Within HSE06 hybrid DFT, an O vacancy in amorphous In-Zn oxide (In:Zn = 2:1) (mean over 4 sites with 4 In around the O site) (remark: a learned potential made the glass; not checked against measurements) is found to have a smallest single-jump barrier for the vacancy to move, charge +2 of 0.75 eV.